According to HSE06, Ba₄NaGe₂ON₅ in No. 2 has a calculated band gap of 2.79 eV. At the HSE06 level, In2Si3TeO12 in P2 shows a calculated band gap of 4.19 eV. At the r2SCAN level, GaYSi in No. 63 shows a calculated band gap of 0.00 eV. At the HSE06 level, AlBa₂KTe₄ in No. 62 shows a calculated band gap of 2.83 eV. According to HSE06, Sn₂Ti₂Bi₄BaO₁₅ in No. 36 has a calculated band gap of 3.58 eV. According to rev-vdW-DF2, Mg3B2O2 in R-3m has a calculated band gap of 0.00 eV. According to HSE06, VAuS₂ in No. 194 has a calculated band gap of 0.34 eV. At the HSE06 level, SnCdRu₄Ta₂ in No. 123 shows a calculated band gap of 0.19 eV. At the HSE06 level, ScSbO₃ in No. 148 shows a calculated band gap of 3.98 eV. According to HSE06, LiSr2InB4O10 in P21/c has a calculated band gap of 5.86 eV. At the HSE06 level, As2Te2Se in R-3m shows a calculated band gap of 0.82 eV. When As2Te2Se (amorphous) is measured, the optical gap is 0.83 eV (298 K, glass; edge at 15% transmission, 0.178 cm thick (absorption about 8 cm-1), optical transmission). At the HSE06 level, SiO₄Se in No. 33 shows a calculated band gap of 5.82 eV. At the HSE06 level, Sc2Si2O7 in P21/c shows a calculated band gap of 6.64 eV. According to r2SCAN, Pb₂Sc₂Ca₄CO in No. 123 has a calculated band gap of 0.00 eV. At the r2SCAN level, BaTiSi2O7 in P4/mbm shows a calculated band gap of 3.07 eV. At the vdW-DF3-opt2 level, NbTe₃ in No. 11 shows a calculated band gap of 0.00 eV. At the r²SCANh level, Zn₈BeAs₆ in No. 4 shows a calculated band gap of 0.79 eV. According to HSE06, Ge₃AsP₃ in No. 62 has a calculated band gap of 1.45 eV. At the DD-r²SCANH level, CaCO₃ (calcium carbonate) in No. 9 shows a calculated band gap of 9.40 eV. According to r²SCAN+rVV10, Ta₄CoLiK₆O₁₂F₆ in No. 164 has a calculated band gap of 2.07 eV. According to HSE06, Nb₃AlO₆ in No. 182 has a calculated band gap of 2.03 eV. At the HSE06+D3 level, GeTe2Se2S6O18F6 in P-1 shows a calculated band gap of 2.17 eV. According to HSE06, La₄Ge₃ in No. 220 has a calculated band gap of 0.00 eV. According to r2SCAN, LaSrC₄ in No. 13 has a calculated band gap of 0.00 eV.